Simulation summary

crystal & space group & case & method & remark & result \\
\hline
cubic Ba2TiRuO6 & Fm-3m & - & SevenNet-0 (machine-learned potential) & - & enthalpy of formation -2.5 eV/atom \\
monoclinic Mg3GeSi4N8 & C2 & neutral silicon vacancy defect (site 1 of 3), supercell size: 32 atoms, reference: pure elements & HSE & - & formation energy 4.8 eV \\
trigonal Ta3Ti2Ru7 & P-3m1 & - & r²SCAN & - & atomic volume 16 A^3/atom \\
triclinic Bi3SbAsSe2 & P-1 & - & GGA-PBEsol & - & enthalpy of formation -0.1 eV/atom \\
monoclinic Al6AsSb5 & Cm & - & r²SCAN & - & computed widest DOS gap near the Fermi level EF 1.257 eV; computed highest occupied to lowest unoccupied eigenvalue gap 1.257 eV \\
FeCoZn & - & (110) slab, ~10 Å thick, outermost Co replaced by Ni & HSE & - & DOS within ~0.2 eV of EF 0.218 states/eV per atom; spin polarization around the Fermi energy 26.81 %; maximum atom-resolved spin moment 3.313 μ_B \\
monoclinic ZrSnS4 & P2_1 & vanadium at the zirconium position, 1-in-4 replacement & mBJ & - & net spin magnetization integrated over the cell 1 μ_B; maximum atom-resolved spin moment 0.955 μ_B \\
monoclinic Pb4Bi2IBr & P2/m & - & HSE & - & computed band-gap energy 0.0 eV \\
pyrite-type palladium pernitride & - & chromium at the palladium position, 1-in-16 replacement & r2SCAN+rVV10 & doubtful: the moment doesn't fit the electron count, so bands are partly filled on this k-mesh & computed highest occupied to lowest unoccupied eigenvalue gap 0.000 eV \\
rhombohedral Ag3CuF8 & R-3m & neutral fluorine vacancy defect (2-fold site), 24-atom host supercell & MS-B86bl & - & net spin magnetization integrated over the cell 0.924 μ_B; maximum atom-resolved spin moment 0.990 μ_B \\
monoclinic Ca4SnGeTe6 & C2/m & - & WC & doubtful: it includes the strain energy of another functional's geometry & enthalpy of formation -1.1 eV/atom \\
cubic Pd13Te3 & Fd-3m & lead at the palladium position (next to 10 Pd and 4 Te), 1-in-26 replacement & HISS & - & DOS within ~0.4 eV of EF 0.399 states/eV per atom \\
tetragonal Y8Ni4Al3Ga & I4/mmm & - & r²SCAN & - & theoretical density 5.349 g/cm3; average nearest-neighbor distance ⟨dNN⟩ 2.949 Å; lattice parameter a 6.899 Å; lattice parameter c 14.31 Å; average distance from Ga to its 14 nearest neighbors 3.289 Å; average distance from Al to its 14 nearest neighbors 3.276 Å \\
antiferrodistortive strontium titanium oxide & - & silicon at the oxygen position (4-fold site), 1-in-24 replacement & GGA-PBEsol & - & substitution energy 10.3 eV \\
Ir2NiO6 & P42/mnm & (001) surface, 13.9 Å film & PBEsol+DMFT & - & maximum dynamically screened moment of a d shell in the paramagnetic state 1.812 μ_B; highest instantaneous on-site magnetic moment of the d electrons 1.880 μ_B \\
CrMoB2 & Amm2 & - & GGA-PBEsol & - & computed band-gap energy 0.0 eV \\
Rh5Ni & - & (110) slab, approximately 8 Å thick, {100} in cubic notation, with platinum replacing the outermost nickel & optB88-vdW & - & DOS within ~0.2 eV of EF 1.964 states/eV per atom \\
(11-20) rhombohedral TiCoAl2 surface & R-3m & 8.3 Å slab & WC & - & workfunction 3.5 eV \\
(10-10) hexagonal HfPtAl surface & P-62m & 18.4 Å slab & HSE & - & DOS within ~0.2 eV of EF 0.351 states/eV per atom \\
(0001) rhombohedral Pt6Ga8Si surface & R-3 & 10.5 Å slab & r2SCAN+SOC & - & DOS within ~0.2 eV of EF 0.283 states/eV per atom \\
(10-10) trigonal Ir5Pd surface & P-3m1 & 4.7 Å slab & BLYP & - & workfunction 4.8 eV \\
fluorite-type PtIn2 & - & manganese at the platinum position, 1-in-8 replacement & GGA-PBEsol & - & substitution energy 2.4 eV \\
orthorhombic Nb6ZrV2Cr3 & Cmmm & - & GGA-PBEsol & - & enthalpy of formation 0.1 eV/atom \\
trigonal Hf3Ti3C2N4 & P3m1 & - & TM & - & DOS within ~0.4 eV of EF 0.318 states/eV per atom \\